{"compound": "HgO", "space_group": "C2/c", "system": "neutral vacancy on the mercury sublattice, Hg-rich case, periodic cell with 36 atoms", "method": "PET-MAD-S 1.6 (machine-learned potential)", "remark": "doubtful: it includes the strain energy of another functional's geometry", "formation enthalpy [eV]": 2.52}
{"compound": "AgSnCl₃", "space_group": "R3̄", "method": "DFT-HSE06", "mean atomic volume [Å3/atom]": 28.6}
{"compound": "In2GaAlSb4", "space_group": "P-4m2", "system": "neutral Al vacancy, 32-atom cell, from the pure elements", "method": "DFT-r2SCAN", "remark": "doubtful", "formation enthalpy [eV]": 2.42}
{"compound": "Ga₆P₅Sb", "space_group": "P3m1", "method": "DFT-r2SCAN", "cell parameter a [Å]": 3.921, "unit cell dimension c [Å]": 19.44}
{"compound": "ordered Mg₀.₂Cd₀.₄Zn₀.₄S(010) surface", "space_group": "Imm2", "system": "7.9 Å thick layer", "method": "DFT-PBEsol", "IP [eV]": 6.07}
{"compound": "Ga3AlN2P2", "space_group": "P1", "system": "neutral P vacancy (site 4 of 4), 32-atom cell, from the pure elements", "method": "DFT-HSE06", "remark": "doubtful: it includes the strain energy of another functional's geometry", "formation enthalpy [eV]": 2.57}
{"compound": "ordered Sn₀.₂₅Ge₀.₇₅S₀.₅Se₀.₅(112̄0) surface", "space_group": "R3m", "system": "7.8 Å thick layer", "method": "DFT-r2SCAN", "remark": "doubtful: it includes the strain energy of another functional's geometry", "γ_surf [J/m2]": 0.10}
{"compound": "PtPdV₆Ge₄", "space_group": "Pm", "method": "DFT-HSE06", "remark": "doubtful: it includes the strain energy of another functional's geometry", "formation enthalpy [eV/atom]": -0.39}